When KAgC2N2 (R-3m, no. 166) (-3% [1-100] uniaxial strain, lateral dimensions fixed) is calculated with r2SCAN, the hole effective mass m_h* harmonically averaged over directions is 2.522 m0, the E_strained − E_unstrained is 1.368 meV per atom and the stress along the uniaxial loading direction (positive for tension) is -0.363 GPa.
When GeAs4STe6 (P-3m1, no. 164) is calculated with r2SCAN+rVV10, the hole effective mass m_h* harmonically averaged over directions is 0.226 m0.